DFT results

We ran mTASK on a two-dimensional crystal of InSbS (space group C2/m) (1-layer slab) and found that its EA is 2.57 eV.
When a substitutional Mn impurity at the Ti site (MnTi) (12-fold site) in Ti₅Te₄ (space group I4/m) (20% Mn doping) is calculated with N12, the density of states within about 0.4 eV of the Fermi energy is 0.757 states/eV per atom, the spin polarization ratio near the Fermi energy is 10.67 %, the M_tot per cell is 1.606 μB and the max. atomic spin moment ms is 1.915 μB.
When Sc₃HfC₂S₂(11-20) surface (space group P3m1) (thickness t = 8.5 Å) is calculated with HISS, the density of states within about 0.2 eV of the Fermi energy is 0.189 states/eV per atom.
We ran GGA-PBEsol on a substitutional Ni impurity at the Ge site (NiGe) (site 1 of 2) in Pd₂Ge (space group P31m) (substituted fraction x = 1/9) and found that its density of states within about 0.4 eV of the Fermi energy is 0.496 states/eV per atom, its spin polarization ratio near the Fermi energy is -11.39 %, its M_tot per cell is 0.862 μB and its max. atomic spin moment ms is 0.498 μB.
When LaPt₃B (space group P4mm) is calculated with GGA-PBEsol, the density of states within about 0.4 eV of the Fermi energy is 0.180 states/eV per atom, the arithmetic mean of the Voigt and Reuss shear moduli is 66.73 GPa, the isotropic Young's modulus in the Voigt–Reuss–Hill (VRH) scheme is 178.9 GPa, the elastic constant C11 is 261.9 GPa, the elastic constant C12 is 158.6 GPa and the elastic constant C13 is 141.6 GPa.
When a substitutional F impurity at the N site (FN) (next to 6 Mo) in NbMo₂CrN₄ (space group P3m1) (substituted fraction x = 1/16) is calculated with r²SCAN, the energy of substitution is 0.84 eV.
When Sc₂Rh₄Pt₂B (space group I4/mmm) is calculated with SevenNet-0 (machine-learned potential), the elastic constant C44 is 28.68 GPa, the polycrystalline Poisson's ratio ν (Hill average) is 0.406, the aggregate compressional wave velocity VP is 4.580 km s⁻¹, the aggregate shear-wave velocity VS is 1.819 km s⁻¹ and the θD from elastic constants is 249.1 K.
When Ca4Mg2As2BiSb (space group Cm) is calculated with r²SCAN, the volume per atom is 28.4 Å^3/atom.
When Rh₃NiGa₂(11-20) surface (space group P-3m1) (thickness t = 6.3 Å) is calculated with GGA-PBEsol, the total magnetic moment per atom is 0.23 Bohr magnetons per atom.
We ran r²SCAN on HfAuN(10-11) surface (space group R-3m) (thickness t = 12.1 Å) (remark: doubtful: the cells may differ in a second way, such as a distortion that only some of them made, so their differences needn't come from the stated change) and found that its ionization energy is 4.86 eV.
When a neutral Se antisite on the S site (SeS) (site 2 of 2) in a sheet of Sb₂SSeTe (20-atom simulation cell, with respect to the elemental phases) is calculated with r²SCAN (remark: doubtful: it includes the strain energy of another functional's geometry), the formation energy is 0.03 eV.
We ran r²SCAN on chalcopyrite MgSiAs2 (space group I-42d) and found that its formation enthalpy is -0.42 eV atom⁻¹.
We ran vdW-DF3-opt1 on CsTlZn₂Sb₂(11-20) surface (space group P-3m1) (thickness t = 4.5 Å) and found that its EA is 2.80 eV.
When a neutral Al antisite on the Y site (AlY) in Y₂Ni₄AlSi₃ (space group P-4m2) (30-atom supercell) is calculated with r²SCAN, the mean radial displacement of the defect's first coordination shell (positive outward) is -0.027 Å and the maximum atomic displacement in the host lattice is 0.079 Å.
When MgMoN2 (space group P63/mmc) is calculated with r2SCAN50, the calculated max. energy gap near EF is 3.523 eV and the calculated E_gap (HOMO-LUMO) is 3.523 eV.
When MoPt₆Pd (space group P4/mmm) is calculated with MS1, the density of states within about 0.4 eV of the Fermi energy is 0.987 states/eV per atom.
When La₂WMoC₃(010) surface (space group Cm) (thickness t = 8.5 Å) is calculated with r²SCAN, the electron work function is 2.82 eV.
We ran r2SCAN+D3(BJ) on a neutral Ga-on-Ca antisite in CaPtPdGa2 (space group P4/nmm) (30-atom cell, from the pure elements) and found that its formation energy is 2.69 eV.
We ran optPBE-vdW on a substitutional As impurity at the Ge site (AsGe) in BaRh₃Ge₂ (space group Imma) (substituted fraction x = 1/12) and found that its density of states within about 0.4 eV of the Fermi energy is 0.387 states/eV per atom.
We ran HSE on a (110) slab of La₅ScZn₄ (~8 Å thick, outermost Zn replaced by Hg) and found that its electron work function is 3.29 eV.
When Zn substituting for Cu in RbCuTe3 (space group C2/c) (1 in 6) is calculated with r²SCAN (remark: doubtful), the density of states within about 0.4 eV of the Fermi energy is 0.345 states/eV per atom.
When a substitutional N impurity at the C site (NC) in Ni₃InC (space group R-3m) (substituted fraction x = 1/7) is calculated with r²SCAN, the density of states within about 0.4 eV of the Fermi energy is 0.472 states/eV per atom.
When Nb₄SbSe₈(001) surface (space group F-43m) (thickness t = 10.6 Å) is calculated with vdW-DF2 (remark: doubtful: it includes the strain energy of another functional's geometry), the surface energy per unit area is 0.22 J/m^2.
When In₂MnZr₂Se₆(010) surface (space group C2/m) (thickness t = 11.3 Å) is calculated with HSE, the calculated band gap Eg is 1.06 eV.